Calculations on trigonal HgCdZnTe3 (No. 156) with DFT (PBE) yield a ΔH_f of -0.34 eV/atom.